With r2SCAN+U, we obtain for the strontium cobalt iron oxide Sr5Co2Fe2O11 (I4/mmm) a largest atomic magnetic moment of 3.73 Bohr magnetons, a saturation magnetic polarisation J_s of 0.00 T and a lowest energy among non-FM spin configurations, referenced to FM of -158 meV per magnetic atom.
Calculations on the nickel aluminum chloride NiAl2Cl8 (C2/m) with r2SCAN+rVV10 (remark: the magnetic order is undecided) yield a largest atomic magnetic moment of 1.61 Bohr magnetons, a saturation magnetic polarisation J_s of 0.00 T and a lowest energy among non-FM spin configurations, referenced to FM of 0.0 meV per magnetic atom.
With r2SCAN+U, we obtain for the strontium manganese aluminum oxide Sr2MnAlO5 (Pnma) a largest atomic magnetic moment of 3.28 Bohr magnetons, a saturation magnetic polarisation J_s of 0.00 T and a lowest energy among non-FM spin configurations, referenced to FM of -10 meV per magnetic atom.
With r2SCAN+rVV10, we obtain for Cs6Fe2O5 (C2/m) a largest atomic magnetic moment of 3.08 Bohr magnetons, a saturation magnetic polarisation J_s of 0.00 T and a lowest energy among non-FM spin configurations, referenced to FM of -106 meV per magnetic atom.
Calculations on MnBO3 (C2/c) with r2SCAN+U yield a largest atomic magnetic moment of 3.42 Bohr magnetons, a saturation magnetic polarisation J_s of 1.02 T and a lowest energy among non-FM spin configurations, referenced to FM of 8.5 meV per magnetic atom.
With r²SCAN, we obtain for the hafnium vanadium iridium silicide Hf9VIr3Si (P63/mmc) (remark: the magnetic order is undecided) a largest atomic magnetic moment of 1.33 Bohr magnetons, a saturation magnetic polarisation J_s of 0.07 T and an abs((N_↑ − N_↓)/(N_↑ + N_↓)) at E_F of 10 %.
With r²SCAN, we obtain for intermetallic LiMn6Ga4Sn2 (Amm2) a largest atomic magnetic moment of 3.43 Bohr magnetons, a saturation magnetic polarisation J_s of 0.00 T, an abs((N_↑ − N_↓)/(N_↑ + N_↓)) at E_F of 0.0 % and a lowest energy among non-FM spin configurations, referenced to FM of -133 meV per magnetic atom.
With r²SCAN, we obtain for the iron gallium antimonide FeGaSb2 (I-42d) a largest atomic magnetic moment of 3.31 Bohr magnetons, a saturation magnetic polarisation J_s of 0.00 T and a lowest energy among non-FM spin configurations, referenced to FM of -279 meV per magnetic atom.
With r²SCAN, we obtain for Mn5As2Se2 (P-4m2) (remark: the magnetic order is undecided) a largest atomic magnetic moment of 4.26 Bohr magnetons, a saturation magnetic polarisation J_s of 0.00 T and a lowest energy among non-FM spin configurations, referenced to FM of -411.8 meV per magnetic atom.
Calculations on FeTiN2 (R-3m) with r²SCAN yield a largest atomic magnetic moment of 3.50 Bohr magnetons, a saturation magnetic polarisation J_s of 0.00 T, an abs((N_↑ − N_↓)/(N_↑ + N_↓)) at E_F of 0.0 % and a lowest energy among non-FM spin configurations, referenced to FM of -37 meV per magnetic atom.
Calculations on TlMn2SbTe (I4mm) with HSE yield a largest atomic magnetic moment of 4.42 Bohr magnetons, a saturation magnetic polarisation J_s of 0.00 T and a lowest energy among non-FM spin configurations, referenced to FM of -235 meV per magnetic atom.
With r²SCAN, we obtain for the lithium titanium oxide Li3Ti4O9 (Cm) a largest atomic magnetic moment of 0.20 Bohr magnetons, a saturation magnetic polarisation J_s of 0.01 T, an abs((N_↑ − N_↓)/(N_↑ + N_↓)) at E_F of 31 % and a lowest energy among non-FM spin configurations, referenced to FM of 10 meV per magnetic atom.
With r2SCAN+U, we obtain for Ag3Ti2F14 (P1) a largest atomic magnetic moment of 0.51 Bohr magnetons, a saturation magnetic polarisation J_s of 0.03 T and a lowest energy among non-FM spin configurations, referenced to FM of -27 meV per magnetic atom.
With r²SCAN, we obtain for L12 InLa3 (Pm-3m) a largest atomic magnetic moment of 0.21 Bohr magnetons, a saturation magnetic polarisation J_s of 0.08 T, an abs((N_↑ − N_↓)/(N_↑ + N_↓)) at E_F of 16 % and a lowest energy among non-FM spin configurations, referenced to FM of 2 meV per magnetic atom.
Calculations on the europium manganese boride EuMn2B6 (Immm) with r²SCAN yield a largest atomic magnetic moment of 6.61 Bohr magnetons, a saturation magnetic polarisation J_s of 0.00 T, an abs((N_↑ − N_↓)/(N_↑ + N_↓)) at E_F of 0.0 % and a lowest energy among non-FM spin configurations, referenced to FM of -115 meV per magnetic atom.
With r2SCAN+U, we obtain for the strontium calcium iron oxide Sr3Ca2Fe3O12 (R3) (remark: the magnetic order is undecided) a largest atomic magnetic moment of 3.78 Bohr magnetons, a saturation magnetic polarisation J_s of 0.58 T, an abs((N_↑ − N_↓)/(N_↑ + N_↓)) at E_F of 97 % and a lowest energy among non-FM spin configurations, referenced to FM of 0.0 meV per magnetic atom.